Computed values

- monoclinic HfZnGa [#12]: r2SCAN resistivity times mean free path along worst axis 30.6 ×10⁻¹⁶ Ω m²
- orthorhombic RaICl [#62]: r²SCAN+rVV10 mean Bader basin volume (Ra) 30.8 Å³, mean Bader basin volume (I) 48.3 Å³, mean Bader basin volume (Cl) 31.0 Å³
- CsMnNpS3 [P21/m]: r²SCAN+rVV10 energy above hull 28 meV/atom, cohesive energy 4.73 eV/atom, density 4.89 g/cm³, formation energy with spin-orbit coupling -1.635 eV/atom
- tetragonal Zr2Ni2InSb [#122]: r2SCAN bulk over shear modulus 1.68, longitudinal sound speed 5.46 km/s, transverse sound speed 3.15 km/s, mean sound speed 3.49 km/s, Debye temperature 390 K, minimum lattice thermal conductivity 0.92 W/(m K)
- Hf6Fe5Ni [Immm]: r2SCAN states at the Fermi level 0.41 per eV per atom
- monoclinic Pd3Pt4Zn [#12]: r2SCAN elastic constant (C46) -3.9 GPa
- monoclinic Tl2CdP2O7 [#15]: r2SCAN electrons per atom (filled shells, Tl 6s) 1.9, band centre from the valence band top (filled shells, Tl 6s) -2.33 eV, electrons per atom (filled shells, Tl 6p) 0.5, band centre from the valence band top (filled shells, Tl 6p) -3.16 eV, electrons per atom (filled shells, Cd 4d) 10, band centre from the valence band top (filled shells, Cd 4d) -6.14 eV
- orthorhombic Sr3PbTe4 [#47]: r²SCAN+rVV10 nearest neighbours (Pb–Te) 3.29 Å, nearest neighbours (Sr–Te) 3.31 Å